HSE06 predicts that a Ba-for-Sr substitution in tetragonal As2 Co1 Ru1 Sr1 (I4̄m2, tetragonal) (1 out of 5) has a DOS near EF (about ±0.4 eV) of 0.286 states/eV per atom.
HSE06 gives a neutral C interstitial in tetragonal Au1 Ca2 Pd3 Si4 (P4̄m2, tetragonal) (supercell size: 30 atoms) a DOS near EF (about ±0.4 eV) of 0.339 states/eV per atom.
vdW-DF2 predicts that Si substituting for Al in TaRuCoAl (F-43m) (1 in 8) has a DOS near EF (about ±0.4 eV) of 0.595 states/eV per atom, a spin polarization P close to the Fermi level of 40.85 %, a M_tot per cell of 8.818 μ_B and a maximum site-projected spin moment of 0.887 μ_B.
PBEsol gives trigonal Al4 As3 Ga2 N3 (P3m1, trigonal) a DOS near EF (about ±0.4 eV) of 0.108 states/eV per atom.
PBEsol predicts that HfNi4P2 (P42/mnm) has a DOS near EF (about ±0.4 eV) of 0.665 states/eV per atom.
HSE03 gives a neutral vacancy on the Sn sublattice (next to 1 As and 5 Sb) in tetragonal As1 Sb2 Sn3 (I4/mmm, tetragonal) (supercell size: 30 atoms) a DOS near EF (about ±0.4 eV) of 0.428 states/eV per atom.
HSE06 predicts that As substituting for Ge in Mg3PtGa3Ge2 (P-62m) (8.33% As) (remark: doubtful) has a DOS near EF (about ±0.4 eV) of 0.164 states/eV per atom.
HSE06 predicts that a neutral vacancy on the Sc sublattice in cubic Cr4 Sc1 Ta1 (F4̄3m, cubic) (supercell size: 24 atoms) has a DOS near EF (about ±0.4 eV) of 0.781 states/eV per atom.
r²SCAN gives a neutral vacancy on the Pt sublattice (next to 8 Mo and 4 W) in tetragonal Mo3 Pt2 W3 (P4̄m2, tetragonal) (supercell size: 32 atoms) a DOS near EF (about ±0.4 eV) of 0.821 states/eV per atom.
r²SCAN predicts that neutral antisite Mo on the Ti sublattice in monoclinic C1 Mo6 N3 Ti2 (C2, monoclinic) (supercell size: 36 atoms) has a DOS near EF (about ±0.4 eV) of 0.443 states/eV per atom.
HSE06 predicts that a neutral vacancy on the Ag sublattice in a sheet of Ag1 Br1 Cl1 (supercell size: 36 atoms) (remark: doubtful: the run may have ended in a false, metastable or unconverged electronic or spin state) has a DOS near EF (about ±0.4 eV) of 0.573 states/eV per atom.
HSE06 predicts that orthorhombic Al1 Ga1 Ru2 Ta2 (Amm2, orthorhombic) has a DOS near EF (about ±0.4 eV) of 0.461 states/eV per atom.
r2SCAN+SOC gives a Zn-for-Ge substitution (next to 3 Hf and 6 Rh) in trigonal Ge1 Hf1 Rh1 (P31m, trigonal) (1 out of 9) a DOS near EF (about ±0.4 eV) of 0.529 states/eV per atom.
AM05 gives a Mg-for-Pt substitution in hexagonal B1 Pt2 (P6₃/mmc, hexagonal) (1 out of 16) a DOS near EF (about ±0.4 eV) of 0.424 states/eV per atom.
v2-sregTM predicts that Pd2Ag5 (C2/c) has a DOS near EF (about ±0.4 eV) of 0.293 states/eV per atom.
r2SCAN+rVV10 predicts that a Pb-for-Ca substitution (13-fold site) in tetragonal Ca4 In2 O1 (I4₁/amd, tetragonal) (1 out of 16) has a DOS near EF (about ±0.4 eV) of 0.321 states/eV per atom.